Within PBEsol ΔSCF on r2SCAN+rVV10 geometries, a C atom (in a molecule with no bond to the surface; bonded to 2 H and 2 C) of intact adsorbed (3-aminopropyl)triethoxysilane on amorphous SiO2 with 4.1 OH per nm² (coverage 0.69 per nm²) (remark: its lab check passed, but had no case like this; one small patch, and a learned potential made the glass; the surface is metastable, as it has a lower form) is found to have a C 1s BE (vs. E_vac of the adsorbate-free surface, one-point calibration to experiment) of 290.65 eV.